BeCdSeTe in Cc | LDA (remark: doubtful: it includes the strain energy of another functional's geometry) | E_mix (ref. Be2SeTe and Cd2SeTe, both I-42d) 16.67 meV/atom